Simulation summary

[PBEsol] cubic Ni2InSn (Fm-3m, cubic): cell volume per atom = 15.4 Å^3/atom
[MACE-MPA-0 (machine-learned potential)] orthorhombic ordered Hf0.5Ti0.5Si2 (Amm2, orthorhombic), -3.6% equibiaxial strain in (010): energy relative to the unstrained structure = 38.51 meV per atom, direction-averaged in-plane stress σip (positive for tension) = -11.27 GPa
[HSE06] TiSiC2 (P63mc), +2% biaxial strain in the (0001) plane, other dimensions held: computed minimum vertical band gap = 1.915 eV
[PBEsol] simple cubic Bi (Pm-3m, cubic): bulk modulus = 53 GPa [lab value: Bi (R-3m): bulk modulus = 31 GPa (polycrystal)]
[vdW-DF2] ZrPI (P3m1) (remark: without LO-TO splitting): highest optical phonon frequency at Γ = 287 cm^-1
[PBE] tetragonal Ba4PbO5 (I4/mmm, tetragonal): computed minimum vertical band gap = 1.235 eV
[SevenNet-0+D3(BJ) (machine-learned potential)] rhombohedral SbInSe2Te (R3m, rhombohedral): Voigt–Reuss–Hill shear modulus = 5.63 GPa, VRH-averaged elastic modulus E = 16.17 GPa, single-crystal elastic constant C11 = 52.98 GPa, single-crystal elastic constant C12 = 41.67 GPa, single-crystal elastic constant C13 = 35.10 GPa, single-crystal elastic constant C33 = 51.80 GPa
[PET-OMAD-S (machine-learned potential)] B2 LiAu: cell volume per atom = 14.3 Å^3/atom